compound & symmetry & system & method & remark & result & experimental value \\
\hline
Zn-doped monoclinic Hf$_{0.5}$Zr$_{0.5}$O$_{2}$ (P21/c) with Zn on 3.12% of cation sites and charge-compensating vacancies on 1.56% of O sites & - & ε$_{xx}$ = ε$_{yy}$ = 0% referred to the polar phase's (001) plane, this phase's own lowest-energy orientation, one SQS realization, Zr$_{16}$Hf$_{15}$ZnO$_{63}$ & r²SCAN & not checked against measurements & shortest edge length of the pseudo-cubic unit cell 5.049 Å; pseudocubic lattice parameter b$_{pc}$, with a$_{pc}$ ≤ b$_{pc}$ ≤ c$_{pc}$ 5.260 Å; longest pseudocubic lattice parameter 5.298 Å & - \\
AlN & P6$_{3}$mc, No. 186 & periodically ordered alloy containing 1 Ga_Al per 4 Al lattice sites, WZ, Al$_{3}$GaN$_{4}$ cell, P3m1, net charge 0, full Ga (0001) planes, pure shear on the (10$\bar{1}$0)[$\bar{1}$2$\bar{1}$0] slip system, other σ$_{ij}$ relaxed & r²SCAN & - & Cauchy shear stress τ under 21% shear deformation 19.8 GPa; Cauchy shear stress τ under 24.5% shear deformation 20.3 GPa; Cauchy shear stress τ under 26.2% shear deformation 20.1 GPa; Cauchy shear stress τ under 28% shear deformation 19.5 GPa & - \\
GaAl7N8 & Cm & O on N's site, an ordered alloy, on the 4b site with 3 Al + 1 Ga neighbours at a mean 1.90 Å & HSE & - & shortest O–Al bond length, q = +1 1.93 Å; O displacement from the ideal lattice site, charge state +1 0.03 Å; shortest O–Al bond length, q = -1 1.76 Å; O displacement from the ideal lattice site, charge state -1 0.83 Å & - \\
amorphous Ga$_{2}$O$_{3}$ & - & Ga atom (neighbours O at 1.82, 1.92, 1.94 and 1.95 Å; H at 1.77 Å; nearest metal Ga at 3.10 Å; 1.77 Å from the defect) at interstitial H (charge 0; as H on metal; nearest metals Ga at 1.8 Å, Ga at 2.3 Å, Ga at 2.7 Å, Ga at 3.0 Å and Ga at 3.0 Å) & LAK on r2SCAN geometries & a learned potential made the glass; the isotropic part lacks core polarization; this form is never the stable one in HSE06 & A$_{iso}$(⁶⁹Ga) -111 MHz; gallium-69 principal hyperfine value of least magnitude -84.0 MHz; intermediate-magnitude principal value of the ⁶⁹Ga hyperfine tensor -123 MHz; ⁶⁹Ga HFC tensor principal value of greatest magnitude -125 MHz & - \\
Hf(NEtMe)4 adsorbed on fluorinated α-Al2O3(0001), with 15.3 bridging F per nm² & - & molecularly adsorbed at 0.73 per nm² & r2SCAN+rVV10 & not checked against measurements & E$_{ads}$ (negative for stable adsorption) -0.73 eV & - \\
low-density amorphous InGaZnO$_{4}$ (5.53 g/cm³) & - & O atom (bonded to 2 In and 1 Ga; 3.71 Å from the defect) at an O vacancy holding one H (charge -1; as H on metal; the missing O was bonded to 2 In and 1 Ga; nearest metals Ga at 2.0 Å, In at 2.6 Å, In at 2.9 Å, Ga at 2.9 Å and Zn at 3.3 Å) & HSE06 on r2SCAN geometries & such values missed their lab check; a learned potential made the glass; metals trap two of the electrons, and in HSE06 such forms are almost never as stable as charge +1 & ¹⁷O NMR quadrupolar coupling parameter C_Q 3.96 MHz & - \\
(CH3)3CNH adsorbed on Si-terminated Mo3Si(110) & - & - & rev-vdW-DF2 & - & closest N(ads)–Si(surf) contact 1.83 Å; closest N(ads)–Mo(surf) contact 2.35 Å; length of the longest C-C bond within the adsorbed species 1.54 Å; d(C–N) in the adsorbate 1.51 Å & - \\
tellurium adatom on a free-standing trigonal-prismatic (2H) MoS$_{2}$ monolayer & - & - & HSE & such sites, shapes and spins missed their lab check & total spin magnetization for charge state +1 1 μB; nearest-neighbor Te–S distance in charge state +1 2.38 Å; vertical height of Te above the outermost atomic layer of the monolayer, charge state +1 2.33 Å; Bader charge of the Te atom in charge state +1 0.48 e; total spin magnetization for charge state 0 0.0 μB; nearest-neighbor Te–S distance in charge state 0 2.33 Å & - \\
initially bare bixbyite In$_{2}$O$_{3}$(111) surface at an adsorbed HF coverage of 10.1 nm⁻² & - & reaction HF(g) → HF(surface, split or whole), in-plane supercell area: 1.78 nm2 & r2SCAN+rVV10 & not checked against measurements; a rebuilt layer, which a real surface needn't reach & average reaction energy from zero to this coverage -1.42 eV; mean energy change of the reaction on going from 6.8 nm⁻² to this coverage -1.14 eV & - \\
cation–anion codoped Pca2₁ ZrO$_{2}$ (Ta on 12.5% of cation sites, N on 6.25% of anion sites) & - & fully relaxed Zr$_{28}$Ta$_{4}$O$_{60}$N$_{4}$ supercell, one special quasi-random structure & GGA-PBEsol & not checked against measurements & a 5.243 Å; lattice constant b 5.028 Å; c-axis lattice parameter 5.060 Å & - \\
a-In–Ga–Zn–O with cation ratio In:Ga:Zn = 10:1:1 & - & H atom (neighbours Ga at 1.59 Å (which has 3 O); nearest O at 2.79 and 2.79 Å) at an O vacancy holding one H (charge -1; as H on metal; the missing O was bonded to 2 In and 1 Ga; nearest metals Ga at 2.0 Å, In at 2.7 Å, In at 3.0 Å, In at 3.1 Å and In at 3.4 Å) & r²SCAN & such values missed their lab check, which had only other elements; a learned potential made the glass; it may ionize in a larger cell; metals trap two of the electrons, and in HSE06 such forms are almost never as stable as charge +1; includes a lasting rearrangement of the glass & ²H quadrupole coupling constant C_Q 0.068 MHz; EFG tensor asymmetry 0.01 & - \\
Ir & Fm-3m & (100) surface, unreconstructed & GGA-PBEsol & not checked against measurements & vacuum work function 5.70 eV & Ir (fcc, Fm-3m): work function = 5.67 eV ((100) face, field emission retarding potential) \\
gas-phase reaction GaEt3(NH2Me) → GaEt3 + MeNH2 & - & - & ωB97M-V//PBE0-D3(BJ) & this method missed its lab check & ΔH$_{diss}$(298 K) of the bond 80.3 kJ/mol; reaction Gibbs free energy at 298 K and 1 bar 31 kJ/mol; reaction Gibbs free energy at 500 K and 1 bar -2 kJ/mol; reaction Gibbs free energy at 700 K and 1 bar -35 kJ/mol & - \\
(2×1)-reconstructed Si(100) surface with each dimer atom capped by a single H & - & etch step (*Si)2(*SiH)SiBr + HF(g) → (*Si)2SiBrF + *SiH2 (HF breaking the Si-Si dimer bond), lateral cell size: 1.18 nm² & rev-vdW-DF2//r2SCAN+rVV10 & not checked against measurements & reactant adsorption energy (negative if bound) -0.32 eV; relative energy of the product (separated reactants = 0) -1.07 eV & - \\
Br-transfer step from adsorbed MoOBr$_{3}$ to the Mo(110) surface, MoOBr$_{3}$* → MoOBr$_{2}$* + Br* & - & - & RPBE//rev-vdW-DF2 & further bonds break past the saddle & activation energy (E$_{a}$) relative to the adsorbed reactant state 0.06 eV & - \\
protonolysis reaction SiCl$_{4}$(g) + N$_{2}$H$_{4}$(g) → SiCl$_{3}$NHNH$_{2}$(g) + HCl(g) & - & - & transition-state theory with Eckart tunneling on PW6B95-D3(BJ)//ωB97X-D3(BJ) & the same calculation in ωB97M-V missed its lab check on rates & log10 of the bimolecular rate constant in cm³/(molecule·s) at 100 °C (high-pressure limit) -22.6; log10 of the bimolecular rate constant in cm³/(molecule·s) at 200 °C (high-pressure limit) -20.8; log10 of the bimolecular rate constant in cm³/(molecule·s) at 300 °C (high-pressure limit) -19.6; log10 of the bimolecular rate constant in cm³/(molecule·s) at 400 °C (high-pressure limit) -18.7 & - \\
bare NiAl(110) surface & - & C atom (bonded to 3 H and N) of intact adsorbed HNEtMe, adsorption density 1.08 nm⁻² & r2SCAN+rVV10 & - & bond distance R(C–H) 1.09 Å; bond distance R(C–N) 1.48 Å; height z (z = 0 at the top heavy atom of the adsorbate-free surface) 3.0 Å & - \\
pre-reactive complex for the oxidative addition reaction NiCl$_{2}$ + Si$_{2}$H$_{6}$ → Ni(SiH$_{3}$)$_{2}$Cl$_{2}$ in the gas phase & - & spin triplet & PW6B95-D3(BJ)//ωB97X-D3(BJ) & not checked against measurements & H − H(separated reactants) at 298 K -39.6 kJ/mol & - \\
monoclinic (P21/c) Hf0.5Zr0.5O2 with Si on 3.12% of the cation sites and uncompensated vacancies on 1.56% of the O sites & - & stress-free, one quasi-random Zr16Hf15SiO63 cell & r2SCAN+rVV10 & not checked against measurements & average low-frequency dielectric constant at constant strain 18.4; average high-frequency dielectric constant ε$_{∞}$ 4.91; lowest principal static dielectric constant at constant strain 15.1; ε$_{2}$^S (static, ε$_{1}$^S ≤ ε$_{2}$^S ≤ ε$_{3}$^S, principal values) 19.0; highest principal static k value at fixed strain 21.0 & - \\
δ-ZnCl$_{2}$ (100) slab & - & reaction Zn(OCH3)2* → Zn vacancy + Zn(OCH3)2(g) at a top Zn atom (originally bonded to 4 Cl), in-plane supercell area: 1.82 nm2 & HSE06-D3(BJ)//r2SCAN+rVV10 & not checked against measurements & E$_{des}$ of the etch product 3.49 eV & - \\
Rh_4 on β-Si$_{3}$N$_{4}$(10$\bar{1}$0) (4.5 NH$_{2}$ nm⁻² and 4.5 NH nm⁻²) & - & most stable cluster geometry obtained, surface reaction not included & rev-vdW-DF2 & the same calculation in r2SCAN+rVV10 missed its lab check; an atom lies within the surface; may include a change of the surface itself & per-atom dissociation energy of the supported cluster into isolated adatoms 1.39 eV; energy to remove one atom from the cluster as an isolated adatom 2.70 eV & - \\
amorphous In-Ga oxide (In:Ga = 1:1) & - & O atom (bonded to 3 In and 1 Ga; 2.73 Å from the defect) at an O vacancy (charge 0; the missing O was bonded to 1 In and 2 Ga; nearest metals Ga at 1.4 Å, Ga at 1.6 Å, In at 2.6 Å, In at 3.8 Å and In at 3.9 Å) & r²SCAN & such values missed their lab check; a learned potential made the glass & ¹⁷O NMR quadrupolar coupling parameter C_Q 1.53 MHz; EFG tensor asymmetry 0.48 & - \\
gas-phase reaction InH2(NMe2) → InH2 + NMe2 & - & - & a collision-limit estimate on CCSD(T)//PBE0-D3(BJ) & not checked against measurements & log10 of the upper limit to the high-pressure-limit rate constant (s⁻¹) at 200 °C -11.4; log10 of the upper limit to the high-pressure-limit rate constant (s⁻¹) at 300 °C -6.2; log10 of the upper limit to the high-pressure-limit rate constant (s⁻¹) at 400 °C -2.6 & - \\
splitting of a free SiFBr molecule into neutral SiF and Br fragments & - & - & ωB97M-V//ωB97X-D3(BJ) & not checked against measurements & BDE at 0 K 3.93 eV & - \\